Computed values

Task: estimate the transition-state theory on RPBE with r2SCAN+rVV10's prefactor result for a single adatom of Co on Cu(111) with one quarter of its top-layer sites taken by Pd (remark: not checked against measurements; the added element's arrangement is assumed; only a scale, as the barrier is under 3 kT).
Answer: rate per path of hopping in the easiest direction (250 °C) 1.8e+11 s⁻¹ and rate per path of hopping in the easiest direction (400 °C) 2.9e+11 s⁻¹

Q: What does transition-state theory on RPBE with r2SCAN+rVV10's prefactor give for a single adatom of Co on Al(111) with one quarter of its top-layer sites taken by Mg (remark: not checked against measurements; the adatom is metastable, as it's lower once it enters or rearranges the surface; functionals disagree on its spin; the added element's arrangement is assumed)?
A: The rate per path of hopping in the easiest direction (25 °C) is 0.0015 s⁻¹, the rate per path of hopping in the easiest direction (100 °C) is 1.9 s⁻¹, the rate per path of hopping in the easiest direction (250 °C) is 6700 s⁻¹ and the rate per path of hopping in the easiest direction (400 °C) is 620000 s⁻¹.

Task: estimate the transition-state theory on RPBE with r2SCAN+rVV10's prefactor result for a lone Au adatom on 1.5% biaxially compressed W(110) (remark: not checked against measurements).
Answer: rate per path of hopping in the easiest direction (25 °C) 5.4e+08 s⁻¹, rate per path of hopping in the easiest direction (100 °C) 2.4e+09 s⁻¹, rate per path of hopping in the easiest direction (250 °C) 1.3e+10 s⁻¹ and rate per path of hopping in the easiest direction (400 °C) 3.2e+10 s⁻¹

Task: estimate the transition-state theory on r2SCAN+rVV10 with PBEsol's prefactor result for a chlorine adatom on rhodium (111) (remark: this method missed its lab check on barriers; the slab's magnetism may be an artefact; only a scale, as the barrier is under 3 kT).
Answer: rate per path of hopping in the easiest direction (400 °C) 2.4e+11 s⁻¹

Task: estimate the transition-state theory on rev-vdW-DF2 with r2SCAN+rVV10's prefactor result for Y/Ru(0001) (single adatom, 1 ML H in fcc hollows) (remark: the same calculation in r2SCAN+rVV10 missed its lab check on barriers; the adatom is metastable, as it's lower once it enters or rearranges the surface).
Answer: rate per path of hopping in the easiest direction (25 °C) 3600 s⁻¹, rate per path of hopping in the easiest direction (100 °C) 200000 s⁻¹, rate per path of hopping in the easiest direction (250 °C) 1.9e+07 s⁻¹ and rate per path of hopping in the easiest direction (400 °C) 2.5e+08 s⁻¹

Q: What does transition-state theory on PBEsol with r2SCAN+rVV10's prefactor give for an individual W adatom on Pt(111) in the presence of 0.25 ML of coadsorbed C (remark: not checked against measurements; the added element's arrangement is assumed)?
A: The rate per path of hopping in the easiest direction (25 °C) is 7.5e-15 s⁻¹, the rate per path of hopping in the easiest direction (100 °C) is 1.9e-09 s⁻¹, the rate per path of hopping in the easiest direction (250 °C) is 0.0028 s⁻¹ and the rate per path of hopping in the easiest direction (400 °C) is 7.4 s⁻¹.

Task: estimate the transition-state theory on HSE06//r2SCAN+rVV10 with r2SCAN+rVV10's prefactor result for an isolated Ir atom adsorbed on 1L-WS₂ at +3% biaxial strain (remark: the same calculation in r2SCAN+rVV10 missed its lab check on barriers).
Answer: rate per path of hopping in the easiest direction (25 °C) 1.6e-05 s⁻¹, rate per path of hopping in the easiest direction (100 °C) 0.060 s⁻¹, rate per path of hopping in the easiest direction (250 °C) 700 s⁻¹ and rate per path of hopping in the easiest direction (400 °C) 130000 s⁻¹

Q: What does transition-state theory on r2SCAN+rVV10 give for a single C adatom on Ag(100) (remark: this method missed its lab check on barriers; the saddle lies beneath the surface; the prefactor is assumed, and may be tenfold off)?
A: The rate per path of hopping in the easiest direction (25 °C) is 0.0015 s⁻¹, the rate per path of hopping in the easiest direction (100 °C) is 2.6 s⁻¹, the rate per path of hopping in the easiest direction (250 °C) is 14000 s⁻¹ and the rate per path of hopping in the easiest direction (400 °C) is 1.7e+06 s⁻¹.

Task: estimate the transition-state theory on rev-vdW-DF2 with r2SCAN+rVV10's prefactor result for a single Ge adatom on bare InP(110) (remark: the same calculation in r2SCAN+rVV10 missed its lab check on barriers; a lower route may have been missed).
Answer: rate per path of hopping in the easiest direction (25 °C) 1.4e+06 s⁻¹, rate per path of hopping in the easiest direction (100 °C) 2.6e+07 s⁻¹, rate per path of hopping in the easiest direction (250 °C) 7.3e+08 s⁻¹ and rate per path of hopping in the easiest direction (400 °C) 4.6e+09 s⁻¹

Q: What does transition-state theory on PBEsol with r2SCAN+rVV10's prefactor give for a single adatom of Mo on Ta(110) with one quarter of its top-layer sites taken by Mg (remark: not checked against measurements; the adatom is metastable, as it's lower once it enters or rearranges the surface; the added element's arrangement is assumed)?
A: The rate per path of hopping in the easiest direction (25 °C) is 1.5e-16 s⁻¹ and the rate per path of hopping in the easiest direction (250 °C) is 0.00035 s⁻¹.

Task: estimate the transition-state theory on r2SCAN+rVV10 result for a single Co adatom on Ir(111) under 1.5% of biaxial tension (remark: not checked against measurements).
Answer: rate per path of hopping in the easiest direction (25 °C) 3.6e+08 s⁻¹, rate per path of hopping in the easiest direction (100 °C) 2.1e+09 s⁻¹, rate per path of hopping in the easiest direction (250 °C) 1.6e+10 s⁻¹ and rate per path of hopping in the easiest direction (400 °C) 5e+10 s⁻¹

Q: What does transition-state theory on RPBE with r2SCAN+rVV10's prefactor give for a single Ge adatom on Re(0001) (remark: the same calculation in r2SCAN+rVV10 missed its lab check on barriers; only a scale, as the barrier is under 3 kT)?
A: The rate per path of hopping in the easiest direction (400 °C) is 1.5e+11 s⁻¹.

Task: estimate the transition-state theory on PBEsol with r2SCAN+rVV10's prefactor result for an isolated Co adatom on clean wurtzite ZnO(101̄0) (remark: the same calculation in r2SCAN+rVV10 missed its lab check on barriers; functionals disagree on its spin).
Answer: rate per path of hopping in the easiest direction (25 °C) 0.39 s⁻¹, rate per path of hopping in the easiest direction (100 °C) 150 s⁻¹, rate per path of hopping in the easiest direction (250 °C) 140000 s⁻¹ and rate per path of hopping in the easiest direction (400 °C) 6.2e+06 s⁻¹

Q: What does transition-state theory on rev-vdW-DF2 with r2SCAN+rVV10's prefactor give for an isolated Si adatom on the bare InAs(110) surface (remark: the same calculation in r2SCAN+rVV10 missed its lab check on barriers; the adatom is metastable, as it's lower once it enters or rearranges the surface)?
A: The rate per path of hopping in the easiest direction (25 °C) is 2200 s⁻¹, the rate per path of hopping in the easiest direction (100 °C) is 180000 s⁻¹, the rate per path of hopping in the easiest direction (250 °C) is 2.5e+07 s⁻¹ and the rate per path of hopping in the easiest direction (400 °C) is 4e+08 s⁻¹.

Q: What does transition-state theory on r2SCAN+rVV10 with RPBE's prefactor give for a single Rh adatom on Ni(111) (remark: this method missed its lab check on barriers; only a scale, as the barrier is under 3 kT)?
A: The rate per path of hopping in the easiest direction (25 °C) is 2.2e+11 s⁻¹ and the rate per path of hopping in the easiest direction (100 °C) is 3.4e+11 s⁻¹.

Q: What does transition-state theory on rev-vdW-DF2 give for one oxygen atom adsorbed on a 1T-phase PtSe₂ monolayer (remark: the same calculation in r2SCAN+rVV10 missed its lab check on barriers; the prefactor is assumed, and may be tenfold off)?
A: The rate per path of hopping in the easiest direction (25 °C) is 9.9e-07 s⁻¹, the rate per path of hopping in the easiest direction (100 °C) is 0.0074 s⁻¹, the rate per path of hopping in the easiest direction (250 °C) is 210 s⁻¹ and the rate per path of hopping in the easiest direction (400 °C) is 66000 s⁻¹.